According to HSE06, HgZnSSe (P63mc, hexagonal) (remark: without LO-TO splitting) has a maximum zone-center phonon frequency (no LO-TO splitting) of 323 1/cm.
According to LDA, Mg2C3 (C2/m) (remark: without LO-TO splitting) has a maximum zone-center phonon frequency (no LO-TO splitting) of 1753 1/cm.
According to PBEsol, HT-TiPtGe (Pnma, orthorhombic) (remark: without LO-TO splitting) has a maximum zone-center phonon frequency (no LO-TO splitting) of 305 1/cm.
At the MACE-MPA-0 (machine-learned potential) level, YRh (P63/mmc) (remark: without LO-TO splitting) shows a maximum zone-center phonon frequency (no LO-TO splitting) of 153 1/cm.